DFT results

| Crystal | System | Method | Remark | Result |
|---|---|---|---|---|
| SiOCH, modeled as methylated amorphous SiO2 with 2.8 Si-CH3 and 1.4 OH per nm² | tricarbonyl(trimethylenemethane)ruthenium adsorbed on a full inhibitor layer of (dimethylamino)trimethylsilane (bound by SiMe3(NMe2) + H* → SiC3H9* + C2H7N; 0.7 per nm²), surface cell area 1.45 nm² | r2SCAN+rVV10 | one patch of a glass that a learned potential made; the slab may have a lower form | d_min(H_molecule–Si_surface) 2.92 Å; vertical distance of the precursor's Ru above the undisturbed layer's highest heavy atom -0.1 Å; q_Bader of the adsorbed molecule -0.01 e |
| bare Si0.5Ge0.5(100), with buckled dimers (p(2×2)) | B2H6 adsorbed, 1.22 nm² cell | r2SCAN+rVV10 | one random arrangement of the alloy | d_min(H_molecule–Si_surface) 1.92 Å; maximum fractional increase in the molecule's B-H bond length upon adsorption 4 % |